Calculated properties

[PBEsol] VCrBr6, 2D sheet: vacuum work function = 5.5 eV
[vdW-DF2] ZrSnSe4, sheet: vacuum work function = 6.1 eV
[LDA] NbWS2Se2, sheet, +1.5% biaxial strain in its plane (remark: doubtful): vacuum work function = 6.1 eV
[PBE] germanium (Ge), 2D sheet (remark: doubtful): vacuum work function = 5.1 eV